amorphous indium gallium zinc oxide with an atomic ratio of In:Ga:Zn = 3:1:1, O atom (bonded to 3 In; 3.30 Å from the defect) at an O vacancy (charge 0; the missing O was bonded to 1 In and 2 Ga; nearest metals In at 1.4 Å, Ga at 1.8 Å, Ga at 2.3 Å, In at 3.5 Å and In at 3.5 Å); LAK on r²SCAN geometries (remark: such values missed their lab check; a learned potential made the glass; it may ionize in a larger cell); ¹⁷O quadrupole coupling constant (C_Q): 3.36 MHz
amorphous indium gallium zinc oxide with an atomic ratio of In:Ga:Zn = 2:3:1, O atom (bonded to 1 In, 2 Ga and 1 Zn; 3.99 Å from the defect) at an O vacancy (charge +2; the missing O was bonded to 1 In and 2 Ga; nearest metals Ga at 1.9 Å, Ga at 2.3 Å, In at 2.5 Å, In at 3.0 Å and Ga at 3.2 Å); HSE06 on r²SCAN geometries (remark: such values missed their lab check; a learned potential made the glass); ¹⁷O quadrupole coupling constant (C_Q): 1.88 MHz
interstitial oxygen near the SiO<sub>2</sub>-on-Si<sub>0.75</sub>Ge<sub>0.25</sub>(001) interface, Si<sub>0.75</sub>Ge<sub>0.25</sub> strained to Si, 7.0 Å into the Si0.75Ge0.25 from interface 2, bonded to 2 Si at charge 0, Fermi level at the VBM of Si0.75Ge0.25, against O2 molecules; DFT-r2SCAN (remark: one site in one model; not converged with the cell's size; not checked against measurements); defect formation energy in charge state 0: -2.91 eV
amorphous oxide of Ga and Zn in the atomic ratio 2:1, Zn atom (bonded to 4 O at 1.89 to 1.98 Å), quenched, defect-free, sample ID 6; HSE06 on r²SCAN geometries (remark: such values missed their lab check; a learned potential made the glass); C_Q(⁶⁷Zn): 20.1 MHz
TiAl3 (space group I4/mmm), Ar migration by the interstitial mechanism, at rest Ar takes a site of Al and pushes that atom out; r²SCAN+rVV10 on rescaled r²SCAN geometries (remark: not checked against measurements; the lowest interstitial has a host atom off its site, which may take a high barrier to reach; in the undisturbed crystal it would dissolve less, bind to vacancies much more strongly and perhaps move faster; reaching this path from the most stable site may cost more); E<sub>m</sub> in the (001) plane (w/o ZPE): 1.39 eV; activation energy for migration in the (001) plane including r2SCAN zero-point energy: 1.39 eV
wurtzite AlN (space group P63mc), Ge on Al's site next to a vacancy of N, net spin 0 μB at charge -2 and 1 μB at charge -3; DFT-r2SCAN (remark: such energies were too low in their lab check); vertical photoionisation energy for electron release from charge state -3: 1.51 eV; E<sub>em</sub> for hole capture at q = -3 (vertical, if radiative): 3.39 eV
isolated Ir adatom on Au(111); transition-state theory on r²SCAN+rVV10 (remark: this method missed its lab check on barriers; functionals disagree on its spin); per-path rate constant for hopping in the lowest-barrier direction at 25 °C: 2.5e+10 s⁻¹; per-path rate constant for hopping in the lowest-barrier direction at 100 °C: 6.2e+10 s⁻¹
amorphous In-Ga oxide (In:Ga = 1:1), Ga atom (neighbours O at 1.81, 1.83, 1.84 and 1.89 Å; nearest metal In at 2.97 Å; 2.3 Å from the defect) at an O vacancy (charge +2; the missing O was bonded to 1 In and 2 Ga; nearest metals Ga at 2.2 Å, Ga at 2.3 Å, In at 2.5 Å, Ga at 2.8 Å and Ga at 3.6 Å); HSE06 ΔSCF on r²SCAN geometries (remark: not checked against measurements; a learned potential made the glass; without the cell's charged background, about 0.2 eV higher per unit of positive charge); ΔBE(Ga 2p) relative to the Ga mean in the defect-free film: 0.81 eV
interstitial-type B defect near the boundary of non-crystalline Al<sub>2</sub>O<sub>3</sub> on non-crystalline InGa<sub>3</sub>Zn<sub>2</sub>O<sub>8</sub>, 1.4 Å into the amorphous InGa3Zn2O8 from interface 2, bonded to 4 O at charge +3, bonded to 1 Ga + 2 O at charge +1; DFT-HSE06 (remark: one site in one model; one charge is only metastable; includes a wider rearrangement of the stack; not converged with the cell's size; an unsure charge correction; its depth differs with its charge; this method missed its lab check; includes rebonding); optical (vertical) transition level ε<sub>opt</sub>(+2→+3) with respect to the valence band maximum of amorphous InGa<sub>3</sub>Zn<sub>2</sub>O<sub>8</sub>: 0.18 eV; E<sub>relax</sub> after vertical transition (+2 → +3): 5.37 eV; configuration coordinate displacement ΔQ for the +3/+2 transition: 27.3 amu^½ Å
stack of α-In2Se3-type In2S3 (fourfold side up), α-In2Se3-type In2S3 (fourfold side up) and α-In2Se3-type In2S3 (fourfold side down) (bottom to top) in AcBbA BaCcB CaAbC stacking, stacking notation starts at the bottom, capitals mark anions; rev-vdW-DF2 (remark: not checked against measurements; rough, as the gap is nearly or fully closed; this method probably binds layers somewhat too strongly); binding energy per interface between layers: 16.03 meV Å⁻²
surface reaction Si<sub>3</sub>H<sub>8</sub>_ad → SiH<sub>3</sub>SiH<sub>2</sub>SiH<sub>2</sub>_ad + H_ad on Si-terminated WSi<sub>2</sub>(112) (tetragonal phase) in the presence of 14.5 coadsorbed F per nm², 1.24 nm² of surface per periodic cell; harmonic transition-state theory on rev-vdW-DF2 (remark: this method missed its lab check on clean surfaces' barriers; the surface itself rearranges; the layer rearranges into a lower form than its reference; the layer has a lower arrangement that the search missed; counts from the reactant's rearranged layer; the top may be too high, as its layer is in a higher form than the reactant's; may include a further rebuilding of the surface); lg(k<sub>fwd</sub>/s⁻¹) at 200 °C: -4.9; lg(k<sub>fwd</sub>/s⁻¹) at 300 °C: -1.9; lg(k<sub>fwd</sub>/s⁻¹) at 400 °C: 0.2
the gas-phase dissociative ionization e⁻ + BMe2Ph → BMePh + CH3⁺ + 2 e⁻; B2GP-PLYP-D3(BJ)//ωB97X-D3(BJ) (remark: not checked against measurements); thermochemical threshold at 0 K: 14.10 eV